Calculated properties

HSE06 gives a sheet of WS2 (-1% biaxial strain in its plane) a conduction band minimum below the vacuum level of 3.61 eV.

HSE06 predicts that a sheet of SeSn has a conduction band minimum below the vacuum level of 3.21 eV.

r2SCAN gives a sheet of HfSnSeS3 (+1.6% uniaxial strain in its plane, at right angles to a shortest lattice vector) a conduction band minimum below the vacuum level of 6.28 eV.

PBE predicts that a sheet of Lu2S4Zn (remark: doubtful: the smearing may have much effect on the result) has a conduction band minimum below the vacuum level of 6.12 eV.